DFT results

Formula, Symmetry, System, Functional, Remark, Result
monoclinic ZrO2, P21/c, "C on O's site next to C on O's site, charge -1, spin 1/2, on the O site with 4 Zr at a mean 2.21 Å and the O site with 3 Zr at a mean 2.09 Å, about C1 symmetry, nucleus: Zr with 6 O at 2.03 to 2.51 Å and 1 C at 2.26 Å, 2.26 Å from the atom with the most spin", DD-PBE0 on HSE06 geometries, this charge is never the stable one, N↑ − N↓ in the atom's Voronoi cell 0.095 electrons
polar orthorhombic HfO2, "Pca21, #29", "N_{O}-N_{O} pair, charge +3, spin 1/2, on the O site with 3 Hf at a mean 2.10 Å and the O site with 4 Hf at a mean 2.18 Å, about C1 symmetry, nucleus: Hf with 5 O at 1.96 to 2.16 Å and 2 N at 2.24 to 2.40 Å, 2.4 Å from the atom with the most spin", HSE, the electron may be partly the host's own, N↑ − N↓ in the atom's Voronoi cell 0.051 electrons; local p-channel spin population (PAW-sphere projection) 0.003 electrons; integrated d spin density inside the atomic PAW sphere 0.041 electrons
cubic diamond (C), -, "point defect W_{C}, charge -1, spin 1/2, about D2d symmetry, nucleus: C with 4 C at 1.54 to 1.56 Å, 2.96 Å from the atom with the most spin, mean of 4 alike", r2SCAN on HSE06 geometries, -, N↑ − N↓ in the atom's Voronoi cell 0.004 electrons
zircon-type HfSiO4, -, "Y_{Hf}-V_{O} pair, charge 0, spin 1/2, about Cs symmetry, nucleus: Si with 3 O at 1.61 to 1.62 Å, with the most spin", DD-PBE0 on HSE06 geometries, this charge is never the stable one, N↑ − N↓ in the atom's Voronoi cell 0.555 electrons
sinoite (Si2N2O), -, "point defect Ni_{Si}, charge -1, spin 3/2, about C1 symmetry, nucleus: Si with 1 O at 1.59 Å and 3 N at 1.73 to 1.74 Å, 3.15 Å from the atom with the most spin", r2SCAN on HSE06 geometries, -, N↑ − N↓ in the atom's Voronoi cell 0.011 electrons
rutile SnO2, -, "N_{O}-N_{O} pair, charge +2, spin 1, about C1 symmetry, nucleus: Sn with 6 O at 2.04 to 2.07 Å, 4.58 Å from the atom with the most spin", DD-PBE0 on HSE06 geometries, -, N↑ − N↓ in the atom's Voronoi cell 0.000 electrons
rutile GeO2, "P42/mnm, #136", "Ga_{Ge}-Si_{Ge} pair, charge 0, spin 1/2, about Cs symmetry, nucleus: Si with 6 O at 1.74 to 1.84 Å, part of the defect, 1.84 Å from the atom with the most spin", DD-PBE0 on HSE06 geometries, -, N↑ − N↓ in the atom's Voronoi cell -0.011 electrons
zinc-blende GaAs, F-43m, "Si on As's site next to a vacancy of As, charge -1, spin 1/2, about C1 symmetry, nucleus: Ga with 3 As at 2.50 to 2.62 Å and 1 Ga at 2.90 Å, 3.58 Å from the atom with the most spin", DD-PBE0 on HSE06 geometries, this charge is never the stable one, N↑ − N↓ in the atom's Voronoi cell 0.043 electrons
hexagonal La2O3, -, "Zr_{La}-O_{i} pair, charge +2, spin 1/2, about C1 symmetry, nucleus: La with 8 O at 2.30 to 2.88 Å, 2.88 Å from the atom with the most spin", DD-PBE0 on HSE06 geometries, -, N↑ − N↓ in the atom's Voronoi cell -0.004 electrons
HfZrO4, Pc, "C on O's site next to F on O's site, polar orthorhombic phase, Hf and Zr in alternate (001) planes, charge -2, spin 1/2, on the O site with 1 Hf and 2 Zr at a mean 2.11 Å and the O site with 2 Hf and 2 Zr at a mean 2.19 Å, about C1 symmetry, nucleus: Zr with 7 O at 2.08 to 2.22 Å, 3.31 Å from the atom with the most spin", PBEsol on HSE06 geometries, -, N↑ − N↓ in the atom's Voronoi cell 0.145 electrons
anatase TiO2, "I41/amd, #141", "vanadium atom occupying a Ti lattice site, charge +2, spin 1/2, about C1 symmetry, nucleus: Ti with 6 O at 1.88 to 2.23 Å, 2.23 Å from the atom with the most spin", HSE, "a lower, rearranged state exists", N↑ − N↓ in the atom's Voronoi cell -0.009 electrons; PAW-sphere s spin population of the atom -0.001 electrons; local p-channel spin population (PAW-sphere projection) -0.002 electrons; integrated d spin density inside the atomic PAW sphere -0.008 electrons
low quartz (SiO2), -, "Hf_{Si}-S_{O} pair, charge +3, spin 1/2, about C1 symmetry, nucleus: Si with 3 O at 1.59 Å and 1 S at 2.34 Å, 2.34 Å from the atom with the most spin", r2SCAN on HSE06 geometries, -, N↑ − N↓ in the atom's Voronoi cell -0.003 electrons